With B2GP-PLYP-D3(BJ)//ωB97X-D3(BJ), we obtain for the gas-phase dissociative electron attachment e⁻ + Nb(NtBu)(OH)2 → Nb(OH)2 + NtBu⁻ (remark: not checked against measurements) a thermodynamic energy threshold E_thr at 0 K of 5.20 eV. Calculations on the reaction Hf(NMe2)4 → C8H23HfN4* + H* (by C-H scission; Hf(NMe2)4 = tetrakis(dimethylamido)hafnium) at a full inhibitor layer of trimethoxy(propyl)silane (bound by Si(nPr)(OMe)3 → SiC5H13O2* + CH2O* + ½ H2; 2.0 per nm²) on bare tungsten(110) (surface cell area 1.48 nm²) with optB88-vdW//r²SCAN+rVV10 (remark: not checked against measurements; the inhibitors move aside, over an unknown barrier) yield a reaction energy from the separated reactants to the adsorbed products of -0.27 eV. With r²SCAN+rVV10, we obtain for the reaction Si-H + HBr → Si-Br + H2 of one molecule with one Si-H bond in a-SiN:H with 20 at.% H (Si44N62H26 model) (lowest value found among bonds of this type) (remark: barely checked against measurements; the glass is a bond-switching model; probably about 0.2 eV too low, to judge by coupled cluster on molecules; the molecule may have easier ways to react) an ETS (vs. free gas + empty glass) of 0.77 eV. Calculations on an Al substitutional on Si in Si2Ti (space group Cmcm, no. 63) (Si site, Wyckoff 4c, nearest neighbor Si, dNN = 2.51 Å) with LAK + defect scattering theory (remark: not checked against measurements) yield an orientationally averaged specific residual resistivity (dilute limit) of 4.28 μΩ cm per at.%. Calculations on O migration by the interstitial mechanism in Ni2Al3 (space group P-3m1) with PBEsol on rescaled r²SCAN geometries (remark: not checked against measurements; a lower path may have been missed; reaching this path from the most stable site may cost more) yield a diffusion barrier in the (001) plane without zero-point correction of 0.84 eV and a diffusion barrier in the (001) plane with r2SCAN zero-point correction of 0.84 eV. With r2SCAN, we obtain for an O atom (bonded to 3 In and 1 Ga at 1.84 to 2.32 Å) (the higher in coupling of 2 such) in non-crystalline In–Ga–Zn oxide with [In]:[Ga]:[Zn] = 10:1:1 (quenched, defect-free, sample ID 1) (remark: such values missed their lab check; a learned potential made the glass) a ¹⁷O NMR quadrupolar coupling parameter C_Q of -1.85 MHz and an EFG asymmetry parameter η of 0.56. Calculations on H hopping between interstitial positions in Al3Nb (space group I4/mmm, no. 139) with r2SCAN (remark: not checked against measurements) yield an Em (3D diffusion, without ZPE) of 1.03 eV and an Em (3D diffusion, with ZPE) of 1.02 eV. Calculations on the reaction PH3(g) + H* → PH2* + H2(g) (exchange with a surface group; the molecule's H atom bonds to the surface group's H atom, and the rest of the molecule stays on the surface) at a surface P atom on H-passivated In0.5Ga0.5P(001) with a 2×2 reconstruction (one H atom per surface dimer, 1.28 nm² supercell) with r²SCAN+rVV10 (remark: one random arrangement of the alloy) yield a R(H-H) in the transition-state geometry, new bond of 0.88 angstrom, a R(P-H) in the transition-state geometry, shorter of the two bonds broken of 1.90 angstrom, a TS bond length of the longer of the two P–H bonds that are cleaved of 1.92 angstrom and a lower bound on the TS imaginary frequency of 384 cm-1. Calculations on ZrCl4 adsorbed on a-SiO2 with an OH site density of 4.1 sites/nm² (surface cell area 1.45 nm²) with transition-state theory on HSE06-D3(BJ)//r²SCAN+rVV10 (remark: not checked against measurements; one patch of a glass that a learned potential made; the slab has a lower form) yield an Arrhenius activation energy of molecular desorption at 250 °C of 1.24 eV, a lg(k_des/s⁻¹), molecular desorption, T = 150 °C of 2.5, a lg(k_des/s⁻¹), molecular desorption, T = 250 °C of 5.4, a lg(k_des/s⁻¹), molecular desorption, T = 350 °C of 7.3 and a lg(k_des/s⁻¹), molecular desorption, T = 450 °C of 8.7. With B2GP-PLYP-D3(BJ)//ωB97X-D3(BJ), we obtain for the gas-phase dissociative electron attachment e⁻ + Hf(EtCp)(NMe2)2 → Hf(EtCp)(NMe2) + NMe2⁻ (remark: not checked against measurements) a thermodynamic energy threshold E_thr at 0 K of 3.66 eV. With r²SCAN+rVV10//rev-vdW-DF2, we obtain for adsorbed AlH2 on Cu(111) (remark: the same calculation in rev-vdW-DF2 missed its lab check; some starts fell apart, so it may be short-lived) a formation energy using bulk aluminum and the gas-phase H2 molecule as references of -0.42 eV. With PBEsol, we obtain for a single Sb adatom on Ru(0001) (remark: the same calculation in r2SCAN+rVV10 missed its lab check on barriers) an adatom migration barrier for hopping in the most favorable direction of 0.159 eV. Calculations on gaseous TaCl5 (name: tantalum pentachloride) with binary-encounter-Bethe (BEB) theory on Hartree-Fock orbitals with an ωB97M-V threshold (remark: not checked against measurements; Hartree-Fock's electronic state may differ from DFT's) yield a total electron-impact ionization cross section at 100 eV of 17.6 Å², a total electron-impact ionization cross section at 200 eV of 13.8 Å², a total electron-impact ionization cross section at 500 eV of 8.02 Å² and a total electron-impact ionization cross section at 1000 eV of 4.83 Å². Calculations on Cu on Zn's site in wurtzite ZnO (space group P63mc) with r²SCAN with HSE06 band edges (remark: this method missed its lab check on levels) yield a zero-phonon energy for electron capture at a centre of charge +1 of 1.59 eV, a reorganization energy for electron capture by the q = +1 defect of 0.36 eV, an avg. phonon energy (e⁻ capture at q = +1) of 62 meV, a lower bound on the Huang–Rhys factor S for electron capture in charge state +1 of 5.9, a classical NMP barrier (e⁻ capture, initial charge state +1) of 1.04 eV and a spectral width of the emission at room temperature (e⁻ capture, initial q = +1) of 0.39 eV. Calculations on Mg3Pt (space group P63/mmc, no. 194) (r2SCAN-optimized geometry) with PBEsol yield an average carrier speed at the Fermi level of 7.80 ×10⁵ m/s. With PBE0-D3(BJ), we obtain for gaseous GeCl3(NHiPr) a dipole moment of 2.91 D, a HOMO energy level of -7.70 eV, a calculated HOMO-LUMO energy gap of 6.17 eV, a zero-point energy (ZPE) of 302.4 kJ mol⁻¹, a standard entropy S° at 298 K of 456 J/(mol K) and a harmonic wavenumber of the most intense infrared absorption of 448 cm-1.